[PBEsol on HSE06 geometries] monoclinic zirconium oxide (#14), complex formed by carbon on the oxygen site and magnesium on the zirconium site, charge -1, spin 1/2, on the O site with 3 Zr at a mean 2.09 Å, about C1 symmetry, nucleus: O with 3 Zr at 2.04 to 2.13 Å, 2.81 Å from the atom with the most spin (remark: this charge is never the stable one; the sign means little, as η is near 1): eQV_zz/h at the ¹⁷O nucleus = 0.71 MHz
[r2SCAN on HSE06 geometries] m-hafnium dioxide, complex formed by calcium on the hafnium site and the lithium interstitial, charge 0, spin 1/2, about C1 symmetry, nucleus: O with 3 Hf at 2.11 to 2.15 Å and 1 O at 2.29 Å, 2.29 Å from the atom with the most spin (remark: this charge is never the stable one): eQV_zz/h at the ¹⁷O nucleus = -6.00 MHz, net spin within the atom's Voronoi cell = 0.379 electrons
[r2SCAN on HSE06 geometries] MgO (Fm-3m), Ni on Mg's site, charge 0, spin 1, about Oh symmetry, nucleus: O with 5 Mg at 2.10 Å and 1 Ni at 2.11 Å, 2.11 Å from the atom with the most spin, mean of 6 alike: eQV_zz/h at the ¹⁷O nucleus = -1.75 MHz, net spin within the atom's Voronoi cell = 0.052 electrons
[r2SCAN on HSE06 geometries] alpha-Al2O3 (R-3c), Pd on Al's site, charge 0, spin 1/2, about C1 symmetry, nucleus: O with 3 Al at 1.83 to 1.97 Å and 1 Pd at 1.98 Å, 1.98 Å from the atom with the most spin: eQV_zz/h at the ¹⁷O nucleus = -4.78 MHz, net spin within the atom's Voronoi cell = 0.013 electrons
[r2SCAN on HSE06 geometries] quartz (silicon dioxide) (#154), complex formed by hafnium on the silicon site and hafnium on the silicon site, charge -1, spin 1/2, about C1 symmetry, nucleus: O with 2 Si at 1.61 to 1.62 Å, 3.57 Å from the atom with the most spin: eQV_zz/h at the ¹⁷O nucleus = -5.01 MHz, net spin within the atom's Voronoi cell = 0.031 electrons
[r2SCAN on HSE06 geometries] B4 zinc(II) oxide, complex formed by nitrogen on the oxygen site and sodium on the zinc site, charge +2, spin 1, about C1 symmetry, nucleus: O with 4 Zn at 1.93 to 1.98 Å, 2.99 Å from the atom with the most spin: eQV_zz/h at the ¹⁷O nucleus = -0.60 MHz, net spin within the atom's Voronoi cell = 0.017 electrons
[PBEsol on HSE06 geometries] ordered Hf₀.₅Zr₀.₅O₂ (#7), complex formed by magnesium on the hafnium site and strontium on the hafnium site, polar orthorhombic phase, Hf and Zr in alternate (001) planes, charge -1, spin 1/2, about C1 symmetry, nucleus: O with 2 Zr at 2.11 to 2.22 Å, 1 Hf at 2.18 Å, 1 Mg at 2.24 Å and 1 O at 2.40 Å, 3.14 Å from the atom with the most spin (remark: this charge is never the stable one; the sign means little, as η is near 1): eQV_zz/h at the ¹⁷O nucleus = -1.52 MHz
[r2SCAN on HSE06 geometries] ZrSiO₄ (zirconium orthosilicate) (#141), complex formed by lanthanum on the zirconium site and an oxygen-site vacancy, charge 0, spin 1/2, about Cs symmetry, nucleus: O with 1 Si at 1.61 Å and 2 Zr at 2.15 to 2.31 Å, 1.61 Å from the atom with the most spin, mean of 2 alike (remark: this charge is never the stable one): eQV_zz/h at the ¹⁷O nucleus = -2.83 MHz, net spin within the atom's Voronoi cell = 0.059 electrons
[r2SCAN on HSE06 geometries] InGaZnO₄ (indium gallium zinc oxide) (#10), technetium on the gallium site, Ga and Zn ordered in rows, charge 0, spin 2, about Cs symmetry, nucleus: O with 1 Ga at 1.84 Å, 1 Zn at 1.99 Å and 1 Tc at 2.03 Å, 2.03 Å from the atom with the most spin, mean of 2 alike: eQV_zz/h at the ¹⁷O nucleus = 3.94 MHz, net spin within the atom's Voronoi cell = 0.154 electrons
[r2SCAN on HSE06 geometries] β-gallia, bromine on the oxygen site, charge +2, spin 1/2, on the O site with 3 Ga at a mean 1.91 Å, about C1 symmetry, nucleus: O with 3 Ga at 1.93 to 2.16 Å, with the most spin (remark: this charge is never the stable one): eQV_zz/h at the ¹⁷O nucleus = -7.60 MHz, net spin within the atom's Voronoi cell = 0.571 electrons
[r2SCAN on HSE06 geometries] cubic yttrium(III) oxide, cobalt on the yttrium site, charge +2, spin 3, on the Y site with 6 O at a mean 2.28 Å, about C1 symmetry, nucleus: O with 1 Co at 1.85 Å and 3 Y at 2.47 to 2.59 Å, 1.85 Å from the atom with the most spin (remark: a lower, rearranged state exists): eQV_zz/h at the ¹⁷O nucleus = -2.68 MHz, net spin within the atom's Voronoi cell = 0.447 electrons
[r2SCAN on HSE06 geometries] rutile titania (#136), complex formed by fluorine on the oxygen site and fluorine on the oxygen site, charge 0, spin 1, about C2 symmetry, nucleus: O with 3 Ti at 1.87 to 2.02 Å, 2.02 Å from the atom with the most spin, mean of 2 alike (remark: the sign means little, as η is near 1): eQV_zz/h at the ¹⁷O nucleus = 1.15 MHz
[r2SCAN on HSE06 geometries] zinc blende gallium(III) arsenide, complex formed by oxygen on the arsenic site and silicon on the gallium site, charge -1, spin 1/2, about Cs symmetry, nucleus: O with 1 Si at 1.60 Å and 1 Ga at 1.95 Å, part of the defect, 2.95 Å from the atom with the most spin (remark: this charge is never the stable one): eQV_zz/h at the ¹⁷O nucleus = -6.10 MHz, net spin within the atom's Voronoi cell = 0.029 electrons
[DD-PBE0 on HSE06 geometries] quartz-type germanium oxide, complex formed by fluorine on the oxygen site and the hydrogen interstitial, charge +1, spin 1/2, about C1 symmetry, nucleus: O with 2 Ge at 1.77 to 1.78 Å, 2.42 Å from the atom with the most spin (remark: this charge is never the stable one; the sign means little, as η is near 1): eQV_zz/h at the ¹⁷O nucleus = 6.49 MHz